Computed values

Within HSEsol, a (0 0 1)-oriented surface of GaMoO4F (space group #129) (8.0 Å thick) is found to have an ionisation energy of 9.2 eV.

Within DFT-LDA, a nanosheet of BiInSb2Te6 (space group #6) (2-layer-thick film) (remark: doubtful) is found to have an ionisation energy of 4.9 eV.

A (11-20)-oriented surface of Al2PSb (space group #160) (4.1 Å thick) was studied in BEEF-vdW, where its ionisation energy equals 5.8 eV.

Within HSE06 hybrid DFT, Br_{I} in a sheet of AcPtI (5.56% Br-doped) (remark: doubtful: the step to a band edge, which was taken from another method's bands, may not hold here) is found to have an ionisation energy of 5.0 eV.

Within sX-LDA, a (0 1 0)-oriented surface of SrO3 (space group #41) (12.9 Å thick) is found to have an ionisation energy of 5.8 eV.

A (1 0 0)-oriented surface of Na2TlPS4 (space group #121) (10.6 Å thick) was studied in r2SCAN meta-GGA, where its ionisation energy equals 5.8 eV.

Within OFR2, a (1 1 0)-oriented surface of GaTaO4 (space group #30) (8.5 Å thick) is found to have an ionisation energy of 8.1 eV.

A (0 1 0)-oriented surface of BaPdCl4 (space group #60) (18.6 Å thick) was studied in r2SCAN meta-GGA, where its ionisation energy equals 5.8 eV.

A sheet of TiSn4S5Se5 was studied in MS-B86bl, where its ionisation energy equals 6.0 eV.

A (10-10)-oriented surface of FrSnAs (space group #186) (7.3 Å thick) was studied in HISS+SOC, where its ionisation energy equals 3.1 eV.

A (0 1 0)-oriented surface of Rb2MgZn2Se4 (space group #12) (4.0 Å thick) was studied in HISS, where its ionisation energy equals 5.6 eV.

Within HSE06 hybrid DFT, a slab model of the (100) surface of CsCdAs (about 9 Å thick, orientation given in the ordered crystal's axes, with antimony in place of the outermost arsenic) is found to have an ionisation energy of 3.2 eV.

Within DFT (PBEsol), a (1 1 0)-oriented surface of RbScO2 (space group #122) (6.3 Å thick) is found to have an ionisation energy of 4.3 eV.

Within HISS, a (0 1 0)-oriented surface of RuAsSe (space group #14) (9.1 Å thick) is found to have an ionisation energy of 4.9 eV.

Within DFT (PBEsol), a (11-20)-oriented surface of Ga2Al2BAs5 (space group #160) (3.9 Å thick) is found to have an ionisation energy of 5.4 eV.

Within MGGAC, a (1 0 0)-oriented surface of CsNaHgTe2 (space group #119) (4.8 Å thick) is found to have an ionisation energy of 4.5 eV.